Computed values

crystal, symmetry, system, method, remark, result
Hf4ZnAlN2, P-6m2, -, SevenNet-0 (machine-learned potential), -, stiffness matrix element C44 54.81 GPa; Poisson's ratio (Hill) 0.328; polycrystalline P-wave velocity 4.451 km/s; shear sound speed (polycrystalline) 2.253 km/s; Debye temperature (elastic) 299.7 K
Hf2TiSb, P4/mmm, -, TPSS, -, volume 20.3 Å³ per atom
RuGa2, Fddd, +2% biaxial strain in the (100) plane, r2SCAN, -, maximum first-shell bond length around ruthenium 2.769 Å; relative change in the (100) interplanar spacing -1.278 %
BaScCuTe₃, Cmcm, -, TASK, -, theoretical E_gap 0.90 eV
LaYGaSi, F-43m, -, PBEsol, without LO-TO splitting, highest Γ-point phonon frequency 218 cm-1
BeHg4Se5, I-4, +1% biaxial strain in the (001) plane, r2SCAN, -, volume 26.6 Å³ per atom
LiNCO, Cmcm, -, r2SCAN, doubtful: two programs disagree under PBEsol, static dielectric constant 12.0
HfTeS₄, C2/m, -, PET-OMAD-S+D3(BJ) (machine-learned potential), -, formation energy from the elements -0.90 eV/atom
MgPdCuGa, F4̄3m, -, HSE06, -, theoretical E_gap 0.00 eV
Gd₃GaO₆, R3, -, HSE06, -, me* 0.42 m_0
Sr₂CaInN, P4/mmm, -, HSE06, -, theoretical E_gap 0.00 eV
ordered MgSe₀.₂₅Te₀.₇₅, R3m, -, PBEsol+D3(BJ)+U, -, theoretical smallest direct gap 1.973 eV
ε1-copper germanide, -, under biaxial strain of +0.75% in the (001) plane, HSE06, -, theoretical E_gap 0.00 eV
PtTe, R3̄m, under biaxial strain of +0.8% in the (0001) plane, LDA, -, average DOS within approximately ±0.2 eV of the Fermi level 0.474 states/eV per atom; mean magnitude of the group velocity on the Fermi surface 7.857 10⁵ m/s
BaPd₂Sn₂, C2/m, +2.4% strain applied along the [100] axis, MACE-MPA-0 (machine-learned potential), -, volume 26.5 Å³ per atom
Sc₄SnC₂Se, P6̄m2, -, MACE-MPA-0 (machine-learned potential), -, B0 93 GPa
Fr2TlGaCl6, Fm-3m, on the lattice of Fr2TlInCl6, r2SCAN, -, "average distance from each atom to its closest neighbor 2.791 Å; ⟨dNN⟩ (Ga site, 6-fold coordination) 2.405 Å"
Hf2CSb, R-3m, -, r2SCAN, -, in-plane ρλ product 9.411 10⁻¹⁶ Ω m²; out-of-plane (c-axis) ρλ product 32.19 10⁻¹⁶ Ω m²
Ba₂SrPbSe₄, P2/m, under biaxial strain of +2.25% in the (001) plane, evGW0@r²SCAN, -, theoretical smallest direct gap 3.170 eV
ordered PbSe₀.₇₅Te₀.₂₅, C2/m, -, HSE06, -, volume 30.6 Å³ per atom
defect stannite zinc indium selenide, -, -, PBEsol, -, wavenumber of the lowest-lying optical phonon at the Brillouin zone centre (negative if imaginary) 62.48 cm-1; average κL at 300 K 4.633 W/mK; lattice thermal conductivity perpendicular to the c axis at 300 K 4.609 W/mK; κph ∥ c at 300 K 4.682 W/mK; isotropic average of the lattice thermal conductivity tensor at 300 K in the absence of isotopic disorder 4.711 W/mK
LiTlS₂, P4̄m2, -, TM, -, volume 23.1 Å³ per atom
TaSi₂C₃, P6₃mc, -, LDA, -, volume 11.3 Å³ per atom
HfNb₂C₂, Immm, -, PBEsol, -, wavenumber of the lowest-lying optical phonon at the Brillouin zone centre (negative if imaginary) 134.7 cm-1
NbPtAg₄, F4̄3m, cell parameters taken from NbPtCu₄, HSE06, -, theoretical E_gap 0.00 eV
Co₃Ag₂Cu, C2/m, cell parameters taken from Co₃Ag₂Al, PBEsol, -, theoretical E_gap 0.00 eV
TiCoGe, P6̄2m, -1.2% strain applied along the [112̄0] axis, LDA, -, net spin moment 0.00 μB/atom
PbHgSeTe, P6̄m2, cell parameters taken from SnHgSeTe, LDA, -, average DOS within approximately ±0.2 eV of the Fermi level 0.202 states/eV per atom
LiSr₂CuO₄, P4/mmm, -, PBEsol, without LO-TO splitting, highest Γ-point phonon frequency 587 cm-1
MgZrIrCo, F4̄3m, under biaxial strain of -1.5% in the (110) plane, HSE12, -, "average DOS within approximately ±0.2 eV of the Fermi level 0.055 states/eV per atom; strain energy per atom 8.220 meV/atom; average in-plane normal stress (+ tensile, − compressive) -5.927 GPa"
ordered AgTe₀.₂₅S₁.₇₅, P1, under biaxial strain of +1.2% in the (001) plane, PBEsol, -, wavenumber of the lowest-lying optical phonon at the Brillouin zone centre (negative if imaginary) 31.08 cm-1
Sc2H2FBr3, P3m1, -, HSE06+D3, -, "ρ_calc 4.204 g/cm³; average distance from each atom to its closest neighbor 2.324 Å; unit-cell edge length a 3.496 Å; c-axis length 13.09 Å; ⟨dNN⟩ (F site, 6-fold coordination) 2.305 Å"